Simulation summary

r2SCAN+rVV10 gives the (102) surface of LiHg2InS4 in I-4 a surface energy of 0.52 J/m2. r2SCAN+U+rVV10 gives NiCo2SnO6 in R3 a density of 6.62 g/cm³ and an energy above competing phases of 66 meV/atom. r2SCAN+rVV10 gives Y2FeS4 in Cmc21 an energy of formation of -1.83 eV/atom. r2SCAN predicts that BiGaO3 in R-3 has a bulk modulus of 36 GPa. r2SCAN gives TiRu3B2 in C2/m a density of 9.19 g/cm³, an energy above competing phases of 43 meV/atom, a cohesive energy of 6.51 eV/atom and a states at Fermi level of 0.36 per eV per atom. r2SCAN gives CaIr2O5 in Pbam an energy of formation of -1.48 eV/atom. r2SCAN gives Nb3Fe10Ga7 in Immm a calculated band gap of 0.00 eV. r2SCAN predicts that Zr3TaN4 in R-3m has a volume of 11.7 Å³/atom. r2SCAN+U predicts that iron(III) oxide (Fe2O3) in I212121 has an energy of formation of -1.66 eV/atom. In experiments on Fe2O3 (haematite, R-3c), the formation enthalpy is -824.2 kJ/mol (298.15 K). HSE06 gives LuMoO4F in P21/c a volume of 13.6 Å³/atom. r2SCAN predicts that manganese monogermanide (MnGe) in P213 has a volume of 14.3 Å³/atom. r2SCAN+rVV10 predicts that Mn2InTiTe5 in P3 has a net moment of 0.00 μB/atom. r2SCAN+rVV10 gives a (061)-oriented surface of germanium monotelluride (GeTe) in Cmcm a surface energy of 0.27 J/m2. r2SCAN gives Hf2Sn4Nb2O13 in C2 a volume of 14.5 Å³/atom. r2SCAN+rVV10 predicts that tellurium monoxide (TeO) in P1 has a volume of 21.3 Å³/atom. r2SCAN gives Ni2Pd3Cu in C2/m a bulk modulus of 173 GPa.